* (010)-oriented monoclinic HfO₂ between two (001)-oriented TiN electrodes, Ti atom (bonded to 5 N at 2.02 to 2.17 Å and 1 O at 2.18 Å; bonded to the added O; 4.2 Å into the electrode from the electrode's outer plane) at O on N's site (4.2 Å into the electrode from the electrode's outer plane) in a stack: r²SCAN ΔSCF (remark: atoms' shifts narrowly missed their lab check; one small model of the interface; the stack has a lower, rebuilt form) Ti 2p3/2 core-electron binding energy (CEBE) from the Fermi level, with one-line calibration to experiment 455.02 eV, E_B(Ti 2p) − mean E_B(Ti 2p, defect-free electrode interior) -0.07 eV
* uncovered (111) face of CoSi₂ with a terminal silicon–cobalt–silicon trilayer, Ti atom (bonded to 4 Br, and to Co and 3 Si of the surface) of intact adsorbed TiBr4, at a coverage of 0.91/nm²: r²SCAN ΔSCF on r²SCAN+rVV10 geometries (remark: its lab check passed, but had no case like this; partly dissociated, with a bond stretched by over 18%; its calibration, in a metal, may not carry over; at best metastable, as a reacted form is lower; less sure for a transition metal in a compound) E_B(Ti 2p3/2) (E_F = 0, calibrated to one experimental line) 455.08 eV
* pristine rutile TiO₂(110), surface Ti atom (bonded to 5 O, and to C of the adsorbate; 0.9 Å below the adsorbate-free surface's top heavy atom) beside the adsorbed product of the step InMe3 → InMe2* + Me*, at a coverage of 0.87/nm²: HSE06 ΔSCF on r²SCAN+rVV10 geometries (remark: its lab check passed, but had no case like this; its calibration, in a metal, may not carry over; the product may have lower forms; less sure, as electrons probably drifted into a level that the hole pulls down; less sure for a transition metal in a compound) Ti 2p3/2 binding energy (referenced to the vacuum level of the adsorbate-free surface, calibrated to one measured line) 463.50 eV
* Hf₀.₅Zr₀.₅O₂ (orthorhombic) between TiN(111) contacts, Ti atom (bonded to 5 N at 2.05 to 2.16 Å and 1 O at 2.18 Å; bonded to the added O; 2.4 Å into the electrode from the electrode's outer plane that the polarization points towards) at O on N's site (1.2 Å into the electrode from the electrode's outer plane that the polarization points towards) in a stack: r²SCAN ΔSCF (remark: atoms' shifts narrowly missed their lab check; one small model of the interface; the stack's own moments are left out) Ti 2p3/2 core-electron binding energy (CEBE) from the Fermi level, with one-line calibration to experiment 455.24 eV, E_B(Ti 2p) − mean E_B(Ti 2p, defect-free electrode interior) 0.12 eV
* (101̄0) surface of AlN with one OH group bound to each outermost aluminum atom and one hydrogen atom to each outermost nitrogen atom, Ti atom (in C6H18N3Ti; bonded to 3 N, and to O of the surface) of the adsorbed product of the step O-H* + Ti(NMe2)4 → O-Ti(NMe2)3* + HNMe2, at a coverage of 1.08/nm²: PBEsol ΔSCF on r²SCAN+rVV10 geometries (remark: its lab check passed, but had no case like this; the surface is metastable, as it has a lower form; its calibration, in a metal, may not carry over; the product may have lower forms; less sure for a transition metal in a compound) Ti 2p3/2 binding energy (referenced to the vacuum level of the adsorbate-free surface, calibrated to one measured line) 460.73 eV
* (OH + H)/Si(100)-(2×1) (one pair per dimer, all OH on one side of the row), Ti atom (bonded to 4 Br, and to O of the surface) of intact adsorbed TiBr4, at a coverage of 0.85/nm²: r²SCAN ΔSCF on r²SCAN+rVV10 geometries (remark: its lab check passed, but had no case like this; the surface is metastable, as it has a lower form; its calibration, in a metal, may not carry over; less sure, as electrons probably drifted into a level that the hole pulls down; less sure for a transition metal in a compound) Ti 2p3/2 binding energy (referenced to the vacuum level of the adsorbate-free surface, calibrated to one measured line) 461.34 eV
* HfO₂(1̄11) (monoclinic, clean surface), Ti atom (in Cl3Ti; bonded to 3 Cl, and to 2 O of the surface) of the adsorbed product of the step TiCl3* → TiCl2* + Cl* (earlier: TiCl4 dissociates at its bond to Cl), at a coverage of 0.76/nm²: HSE06 ΔSCF on r²SCAN+rVV10 geometries (remark: its lab check passed, but had no case like this; its calibration, in a metal, may not carry over; the product may have lower forms; less sure, as electrons probably drifted into a level that the hole pulls down; less sure for a transition metal in a compound) Ti 2p3/2 binding energy (referenced to the vacuum level of the adsorbate-free surface, calibrated to one measured line) 463.27 eV
* amorphous Al₂O₃ film with TiN(001) top and bottom electrodes and 5.2 × 10¹⁴ cm⁻² of extra oxygen, added Ti atom (bonded to 5 O at 1.85 to 2.01 Å and 1 N at 2.27 Å; 2.2 Å into the amorphous Al2O3 from the electrode's outer plane) at Ti on Al's site (2.2 Å into the amorphous Al2O3 from the electrode's outer plane) in a stack: r²SCAN ΔSCF (remark: atoms' shifts narrowly missed their lab check; one small model of the interface; the stack has a lower, rebuilt form; a final state screened by an electron from the metal, up to 1 eV under the poorly screened one) Ti 2p3/2 core-electron binding energy (CEBE) from the Fermi level, with one-line calibration to experiment 456.81 eV, E_B(Ti 2p) − mean E_B(Ti 2p, defect-free electrode interior) 1.78 eV